Computed values

compound, system, method, remark, BE(Hf 4f7/2) relative to E_vac of the surface prior to adsorption (single-line experimental calibration) [eV]
hydroxylated m-HfO₂(001) slab with 7.6 bridge-bonded OH per nm² of surface, "surface Hf atom (bonded to 6 O, and to F of the adsorbate; 1.2 Å below the adsorbate-free surface's top heavy atom) beside intact adsorbed hexafluoroacetylacetone (enol), adsorbed at a surface density of 0.95 × 10¹⁴ per cm²", r²SCAN ΔSCF on r²SCAN+rVV10 geometries, "its lab check passed, but had no case like this; its calibration, in a metal, may not carry over; at best metastable, as a reacted form is lower; less sure for a transition metal in a compound", 21.91